DFT results

CoCuAl₂ intermetallic (Fm3̄m), (110)-oriented surface, 6.1 Å film | DFT (PBEsol) | work function: 4.7 eV
Zr₂VTe₆ (zirconium vanadium telluride) (C2/m), 2D form, 1 layer | r²SCAN+D3(BJ) | work function: 5.3 eV
PtPdSe₄ (platinum palladium selenide) (C2/m), 2D form, 2 layers | DFT (LDA) | work function: 5.1 eV
hexagonal perovskite cesium trichlorovanadate(II), (112̄0)-oriented surface, 10.8 Å film | DFT (PBEsol) (remark: not the ground state) | work function: 3.1 eV
UWC2 (Pnma), (001) surface, 5.5 Å film | hybrid DFT (HSE06) | work function: 5.0 eV
WPt₃Ni intermetallic, (010) surface slab, about 14 Å thick (on the ordered crystal's own axes), with Ir for the outermost Pt | DFT (r2SCAN) | work function: 5.0 eV
MoRh₂Zn intermetallic (P4/mmm), (110)-oriented surface, 5.9 Å film | DFT (PBEsol) | work function: 4.8 eV
La₂RuSi (lanthanum ruthenium silicide) (R3m), (112̄0)-oriented surface, 8.4 Å film | DFT (PBEsol) | work function: 3.2 eV